When the P-C pair (P_Si–C_i) in 4H-CSi (4H polytype, charge 0, spin 1/2, on the hexagonal site of Si, about Cs symmetry, nucleus: C with 4 Si at 1.85 to 1.89 Å, 3.76 Å from the atom with the most spin, mean of 2 alike) is calculated with PBEsol on HSE06 geometries, the ¹³C isotropic hyperfine parameter a_iso is 22.8 MHz, the dipolar ¹³C hyperfine coupling constant T (A∥ = a_iso + 2T) is 2.35 MHz and the local spin population from Voronoi analysis is 0.025 electrons.

We ran DD-PBE0 on HSE06 geometries on the vacancy-H pair (V_C–H_i) in C in Fd-3m (charge -1, spin 1, about C3v symmetry, nucleus: C with 4 C at 1.50 to 1.55 Å, 1.5 Å from the atom with the most spin, mean of 6 alike) and found that its ¹³C isotropic hyperfine parameter a_iso is -5.94 MHz, its dipolar ¹³C hyperfine coupling constant T (A∥ = a_iso + 2T) is 1.09 MHz and its local spin population from Voronoi analysis is 0.005 electrons.